When NaBaAl2Si2 in P-3m1 is calculated with r2SCAN, the mean atomic volume is 25.6 A^3/atom.
We ran HSE06 on Li₂MgC₂O₆ in R3 (non-spin-polarized) and found that its mean atomic volume is 9.5 A^3/atom.
We ran r2SCAN on the (110) L21 InCu₂Sc surface and found that its surface energy per unit area is 1.45 J/m^2.
When IrK₂Cs₂O₄ in C2/m is calculated with r2SCAN, the calculated E_gap is 1.05 eV.
We ran r2SCAN+U on VFeO₃ in Pna2₁ and found that its mean atomic volume is 10.7 A^3/atom.
When YNiBeSi2 in I-4m2 is calculated with r2SCAN, the rigidity modulus is 87 GPa and the Young's modulus is 214 GPa.
When La2Pd2In in P4/mbm is calculated with r2SCAN, the rigidity modulus is 28 GPa and the Young's modulus is 74 GPa.
When PtTm₆Si₂ in P6̄2m is calculated with r2SCAN, the crystal density is 9.80 g cm⁻³ and the DOS at EF is 0.734 per eV per atom.
We ran r2SCAN+rVV10 on TaFr₂OF₅ in Cm and found that its formation energy is -3.35 eV/atom.
We ran a test of r2SCAN+U's magnetic order (no splitting calculated) on ZnCoO₅P in C2/c and found that its HSE06-calculated average altermagnetic (AM) splitting of opposite-spin bands is 0.000 eV.
We ran HSE06 on AgRhP2S6 in P-31c and found that its calculated E_gap is 1.72 eV.
When TaLiTeO₆ in R3 is calculated with r2SCAN, the magnetic moment per atom is 0.00 μ_B/atom.
We ran HSE06 on TiNdLiO₄ in P4/nmm (remark: 4f levels left out) and found that its calculated lowest direct bandgap is 4.18 eV.
When IrAgBa₂O₆ in I4/m is calculated with r2SCAN, the formation energy is -1.67 eV/atom.
When OsPS in P2₁/c is calculated with HSE06, the calculated lowest direct bandgap is 2.49 eV.
We ran r2SCAN on LuLiC in P4/nmm and found that its rigidity modulus is 61.5 GPa and its Young's modulus is 151 GPa.